[DD-PBE0 on HSE06 geometries] wurtzite GaN [P63mc], Fe on Ga's site next to interstitial Li, charge +1, spin 5/2, about Cs symmetry, nucleus: Ga with 4 N at 1.94 to 1.95 Å, 3.19 Å from the atom with the most spin, mean of 2 alike, the higher in isotropic coupling's size of 2 such (remark: the isotropic part lacks core polarization): Fermi contact term for ⁶⁹Ga = 6.91 MHz, dipolar hyperfine coupling T(⁶⁹Ga) (A∥ = A_iso + 2T) = 1.04 MHz